When Si on Zr's site next to interstitial O in monoclinic ZrO2 in P21/c (charge -1, spin 1/2, about C1 symmetry, nucleus: Si with 4 O at 1.63 to 1.65 Å, part of the defect, 1.63 Å from the atom with the most spin) is calculated with hybrid DFT (HSE06) (remark: this charge is never the stable one; the isotropic part lacks core polarization), the isotropic hyperfine constant a(²⁹Si) is 8.53 MHz and the anisotropic ²⁹Si hyperfine constant b (A∥ = a + 2b) is -2.24 MHz.

We ran rev-vdW-DF2 on solid Pt(C11H21N2)(allyl) (C11H21N2 has SMILES CC(=CC(C)=NC(C)C)[N-]C(C)C) (molecular crystal, space group P21/c, 4 formula units per primitive cell, hypothetical packing copied from the Pd analogue) and found that its mean Pt-N bond length is 2.086 Å, its mean Pt-C bond length is 2.147 Å, its shortest intermolecular d(C···H) is 2.70 Å, its minimum intermolecular H–H distance is 2.18 Å, its shortest intermolecular d(N···H) is 2.75 Å and its minimum intermolecular Pt–Pt distance is 4.22 Å.

We ran r2SCAN+rVV10 on a 6-atom Re cluster on Co(0001) (unreacted with the surface) (remark: this method missed its lab check; a larger cell may hold a lower, longer shape) and found that its relative energy of the upright or heaped isomer with respect to the flat-lying isomer is 0.23 eV.

When a B$_\text{C}$-N$_\text{C}$ pair in β-silicon carbide (3C polytype, charge +1, spin 1/2, about Cs symmetry, nucleus: B with 4 Si at 1.91 to 1.98 Å, part of the defect and with the most spin) is calculated with hybrid DFT (HSE06) (remark: in a test radical the isotropic part was over 25% off the all-electron value), the principal ¹¹B hyperfine coupling constant of smallest magnitude is -15.5 MHz, the middle ¹¹B hyperfine tensor eigenvalue (ordered by magnitude) is -16.2 MHz, the boron-11 HFC principal value (largest in magnitude) is 53.6 MHz and the core-polarization contribution to the ¹¹B isotropic hyperfine coupling constant is -30.0 MHz.

When an H atom (neighbours In at 1.77 Å (which has 4 O), Zn at 1.92 Å (4 O); nearest O at 2.61 and 2.74 Å) at an O vacancy holding one H (charge +1; as H on metal; the missing O was bonded to 1 In, 1 Ga and 1 Zn; nearest metals In at 1.7 Å, Zn at 2.1 Å, Ga at 2.4 Å, In at 3.2 Å and In at 3.4 Å) in amorphous oxide with a metal composition of In:Ga:Zn = 2:3:1 is calculated with HSE06 on r2SCAN geometries (remark: such values missed their lab check, which had only other elements; a learned potential made the glass; includes a lasting rearrangement of the glass), the ²H quadrupole coupling C_Q (eQV_zz/h) is 0.053 MHz and the asymmetry parameter of the nuclear quadrupole interaction is 0.38.

When an O atom (bonded to H and C, and to 2 La of the surface) of intact adsorbed HCOOH on hexagonal La$_2$O$_3$ with a bare (0001) surface (adsorbed at a surface density of 0.83 × 10¹⁴ per cm²) is calculated with r2SCAN on r2SCAN+rVV10 geometries (remark: at best metastable, as a reacted form is lower; a bond of the surface opens), the atoms-in-molecules (AIM) charge on O in the ground state is -1.19 e.

When Zn on Sn's site next to Zn on Sn's site in rutile SnO2 in P42/mnm (charge -3, spin 1/2, about Cs symmetry, nucleus: Sn with 6 O at 2.00 to 2.10 Å, 2.1 Å from the atom with the most spin) is calculated with hybrid DFT (HSE06) (remark: the isotropic part lacks core polarization), the smallest-magnitude principal value of the ¹¹⁹Sn hyperfine tensor is 215 MHz, the intermediate-magnitude principal component of the tin-119 hyperfine interaction is 219 MHz and the largest-magnitude principal value of the ¹¹⁹Sn hyperfine tensor is 243 MHz.

We ran ωB97X-D3(BJ) on the ligand redistribution Ti(CH$_3$)Cl$_3$(g) + Zn(C$_2$H$_5$)$_2$(g) → Ti(C$_2$H$_5$)(CH$_3$)Cl$_2$(g) + Zn(C$_2$H$_5$)Cl(g) and found that its R_Ti–Cl (reacting bond in reactant 1) is 2.17 Å, its MBO(Ti–Cl) for the reacting bond in the first reactant is 1.15, its Hirshfeld atomic charge on titanium in reactant 1 is 0.45 e, its R_Zn–C (reacting bond in reactant 2) is 1.96 Å, its Mayer's bond order for the reacting zinc-carbon bond in the second-listed reactant is 0.97 and its Hirshfeld atomic charge q(Zn) in the second reactant is 0.48 e.